DFT results

single He atom on free-standing monolayer h-BN with a four-atom hole (one N and its three neighbours) whose 6 edge atoms are each terminated by one H, translocation transition state by r²SCAN+rVV10 → opening enlargement, mean lateral displacement of the nearest H atoms away from the guest 0.04 angstrom
single H2O molecule on an intact free-standing monolayer of InSe, translocation transition state by r²SCAN+rVV10 (remark: bonds of the sheet break open) → opening enlargement, mean lateral displacement of the nearest In atoms away from the guest 0.44 angstrom, opening enlargement, mean lateral displacement of the nearest Se atoms away from the guest 1.16 angstrom